When CuPtCaSr (space group F-43m) (fixed SrCaPtAu cell) is calculated with HSE06 (remark: without LO-TO splitting), the top optical phonon is 173 cm⁻¹.